IrRhP4 in #7; PBEsol; effective mass of electrons: 1.26 m_0
InGaZnO4 in #160, vanadium atom occupying an indium lattice site, 1 in every 4 substituted; HSE06 (remark: doubtful); computed largest eigenvalue gap in the neighborhood of the Fermi level: 1.895 eV [expt.: undoped InGaZnO4 (R-3m): band gap = 3.5 eV (single crystal)]
K2UO4 in I4/mmm, (001) surface, 19.8 Å film; PBEsol+SOC (remark: doubtful: it includes the strain energy of another functional's geometry); surface energy per unit area: 0.21 J/m²
SiN2 in #205, molybdenum atom occupying a silicon lattice site (Mo_Si), 1 in every 16 substituted; LDA; net magnetic moment of the simulation cell (spin only): 2 μB; highest spin magnetic moment among all atomic sites: 1.583 μB